DFT-r2SCAN gives BaCuRhZn (R3m) an electron–phonon mass-enhancement parameter λ of 0.37, a share of the total EPC constant due to the three lowest-frequency phonon branches of 46 %, a T_c of 0.00 K, a superconducting critical temperature T_c (anisotropic calculation) of 0.00 K, a γ (with electron-phonon mass enhancement) of 6.5 mJ/(K² mol of formula units) and an electronic density of states N(E_F) for both spin directions of 0.51 per eV per atom. DFT-r2SCAN predicts that BaPt2 (Fd-3m) has an electron–phonon mass-enhancement parameter λ of 0.34, a share of the total EPC constant due to the three lowest-frequency phonon branches of 33 %, a T_c of 0.00 K, a superconducting critical temperature T_c (anisotropic calculation) of 0.24 K, a γ (with electron-phonon mass enhancement) of 4.1 mJ/(K² mol of formula units) and an electronic density of states N(E_F) for both spin directions of 0.43 per eV per atom. DFT-r2SCAN predicts that P3Sc4Se (Cmmm) has an electron–phonon mass-enhancement parameter λ of 0.18, a share of the total EPC constant due to the three lowest-frequency phonon branches of 10 %, a T_c of 0.00 K, a superconducting critical temperature T_c (anisotropic calculation) of 0.00 K, a γ (with electron-phonon mass enhancement) of 5.0 mJ/(K² mol of formula units) and an electronic density of states N(E_F) for both spin directions of 0.23 per eV per atom. PBEsol+SOC gives Ca2PdPt2 (Immm) an electron–phonon mass-enhancement parameter λ of 0.20, a share of the total EPC constant due to the three lowest-frequency phonon branches of 36 %, a T_c of 0.00 K, a superconducting critical temperature T_c (anisotropic calculation) of 0.00 K, a γ (with electron-phonon mass enhancement) of 5.0 mJ/(K² mol of formula units) and an electronic density of states N(E_F) for both spin directions of 0.35 per eV per atom.